DFT results

r²SCAN predicts that a freestanding nanowire (growth direction [110], diameter 0.44 nm) of Mo3Al (Pm-3n) (7-atom Al2Mo5 repeat unit) has a bond deficit of the ideal cut normalised to the bulk bond count (r_cut = 3.32 Å) of 62 % and a share of atoms with fewer nearest neighbours than in the bulk (ideal cut) of 100 %.
r²SCAN predicts that a free-standing 1.18 nm diameter [2-1-10] nanowire of TaSi2 (P6222) (36 atoms per repeat, as Ta12Si24) has a bond deficit of the ideal cut normalised to the bulk bond count (r_cut = 3.13 Å) of 21 % and a share of atoms with fewer nearest neighbours than in the bulk (ideal cut) of 69 %.
r²SCAN predicts that a free-standing 1.7 nm diameter [100] nanowire of TaP (I41md) (48 atoms per repeat, as Ta24P24) has a bond deficit of the ideal cut normalised to the bulk bond count (r_cut = 3.03 Å) of 13 % and a share of atoms with fewer nearest neighbours than in the bulk (ideal cut) of 42 %.